{"formula": "SiHOC(CH3)(CHC(CH3)(O)) adsorbed at the Si-terminated (111) face of NiSi2", "xc": "rev-vdW-DF2", "O–Si bond distance in the adsorbate [Å]": 1.65, "Si–H bond distance in the adsorbate [Å]": 1.49}
{"formula": "SiOCH(CH2N(CH3)2)(CH3) adsorbed on Ni/Si-terminated NiSi(111) precovered with 7.8 O per nm²", "case": "1.16 nm² cell", "xc": "rev-vdW-DF2", "remark": "the surface itself rearranges; the layer rearranges into a lower form than its reference; the search may have missed a lower arrangement of the layer", "O–Si bond distance in the adsorbate [Å]": 1.66}